Q: What does r²SCAN give for orthorhombic GaBa3N3HF in Pnma?
A: The net magnetization is 0.00 μB per atom.

Task: estimate the r2SCAN+rVV10 result for rhombohedral AlSi8As in R3m (temperature: 300, grain: 20).
Answer: lattice thermal conductivity along [001] at 300 K obtained by solving the BTE with r2SCAN force constants 33.12 W/(m·K)

Q: What does r²SCAN give for orthorhombic Cu2SiSe2S in Cmc2_1?
A: The elastic shear modulus is 34 GPa and the Young's modulus is 89 GPa.

Task: estimate the r2SCAN+U result for monoclinic RuCuO2 in P2_1/m.
Answer: maximum local magnetic moment 0.64 μ_B, Js 0.00 T and energy of the lowest non-ferromagnetic order relative to the ferromagnetic state -1.3 meV per magnetic atom